Computed values

indium (space group I4/mmm, #139)
functional: DFT-PBEsol
elastic stiffness coefficient c44: 11.97 GPa
expt.: C44 = 6.52 GPa (tetragonal, single crystal)